Simulation summary

Crystal & Theory & Shortest Ag-Ag distance [Å] \\
\hline
Σ29 (423)[11-2] symmetric tilt grain boundary in fcc Ag & DFT (r2SCAN) & 2.70 \\